DFT results

- erbium(III) sulfide (Er2S3) [#62]: r2SCAN shifted to the HSE06 gap refractive index at 589 nm (along a) 2.90, refractive index at 589 nm (along b) 2.88, refractive index at 589 nm (along c) 3.00
- GdBiO4 [P21/c]: r2SCAN shifted to the HSE06 gap refractive index at 589 nm (at 40° from c) 2.40, refractive index at 589 nm (along b) 2.41, refractive index at 589 nm (at 47° from a) 2.51
- AcSeF [#194]: r2SCAN shifted to the HSE06 gap refractive index at 589 nm (across c) 2.31, refractive index at 589 nm (along c) 2.39
- RaCa2In6O12 [#174]: r2SCAN shifted to the HSE06 gap refractive index at 589 nm (across c) 2.03, refractive index at 589 nm (along c) 2.06
- NaTlPb2Cl8 [#10]: r2SCAN+rVV10 shifted to the HSE06 gap refractive index at 589 nm (at 42° from a) 2.09, refractive index at 589 nm (along b) 2.10, refractive index at 589 nm (at 43° from c) 2.17
- La4MnSi3O13 [P63]: r2SCAN+U shifted to the HSE06 gap refractive index at 589 nm (across c) 1.88, refractive index at 589 nm (along c) 1.87
- Tl3Bi2ScTe6 [C2/m]: r2SCAN+rVV10 shifted to the HSE06 gap refractive index at 589 nm (at 31° from c) 6.10, refractive index at 589 nm (along b) 6.93, refractive index at 589 nm (at 13° from a) 6.98
- NaLi3Ce2Se6 [#12]: r2SCAN shifted to the HSE06 gap refractive index at 589 nm (at 3° from c) 3.11, refractive index at 589 nm (along b) 3.17, refractive index at 589 nm (nearly perpendicular to the bc plane) 3.50